Calculated properties

With r2SCAN + T-matrix and Boltzmann transport, we obtain for germanium on the carbon site (Ge(C)) in zinc-blende SiC (1 × 10^20 defects per cm^3, each with charge +2 and 2 unpaired electrons, no phonon scattering by free carriers) (remark: this method missed its lab check on dopants that give free carriers; the defect's scattering is probably a little low; leaves out scattering by the defect's spin or reorientation; may not be converged in the phonon mesh; rough, as its electronic state depends on the k-points) a reduction of the lattice thermal conductivity at 300 K of 62 % and an added thermal resistivity at 300 K of 3.2 m K/kW.

Calculations on arsenic on the gallium site (As(Ga)) in wurtzite GaN (direction-averaged, q = +2, n_def = 1e20 cm⁻³, carrier-phonon scattering not included) with r2SCAN + T-matrix and Boltzmann transport (remark: this method missed its lab check on dopants that give free carriers; the defect's scattering is probably a little low) yield a reduction of the lattice thermal conductivity at 300 K of 26 % and an added thermal resistivity at 300 K of 1.5 m K/kW.

Calculations on silver on the aluminum site (Ag(Al)) in wurtzite AlN in P6₃mc, no. 186 (direction-averaged, q = -2, n_def = 1e20 cm⁻³, carrier-phonon scattering not included) with HSE06 (partly with r2SCAN force constants) + T-matrix and Boltzmann transport (remark: the same calculation in r2SCAN missed its lab check on dopants that give free carriers; the defect's scattering is probably a little low; from a small supercell, whose images affect the defect strongly) yield a reduction of the lattice thermal conductivity at 300 K of 65 % and an added thermal resistivity at 300 K of 5.5 m K/kW.

Calculations on molybdenum at a substitutional site (Mo(C)) in cubic diamond (C) (q = -1, S = 1/2, n_def = 1 × 10²⁰ cm⁻³, no scattering by free electrons or holes) with HSE06 (partly with r2SCAN force constants) + T-matrix and Boltzmann transport (remark: the same calculation in r2SCAN missed its lab check on dopants that give free carriers; leaves out scattering by the defect's spin or reorientation; rough, as its electronic state depends on the k-points; the force constants are rough) yield a reduction of the lattice thermal conductivity at 300 K of 81 % and an added thermal resistivity at 300 K of 1.6 m K/kW.